First-principles data

formula & symmetry & theory & r2SCAN E_g w/o SOC [eV] \\
\hline
C28H14F10N4 & P-1 & r2SCAN & 2.25 \\
Na6WP4 & P6_3mc & r2SCAN & 1.52 \\
C17H10N2O4 & P-1 & r2SCAN & 2.99 \\
Sr2CaPbSe4 & P2/m & r2SCAN & 2.57 \\
KHSiO3 & Cmce & r2SCAN & 5.53 \\
C4H4Li2O6 & P21/c & r2SCAN & 4.42 \\
Ta2Ni3S8 & Pbam & r2SCAN & 0.71 \\
Ba2HfF8 & Pnma & r2SCAN & 7.66 \\
TiTeSe4 & Imma & r2SCAN & 0.17 \\
Cs2CdSnBr6 & Fm-3m & r2SCAN & 1.46 \\
RbAuH2F8 & C2/m & r2SCAN & 2.70 \\
C12H8FN2O2V & P-1 & r2SCAN & 2.81 \\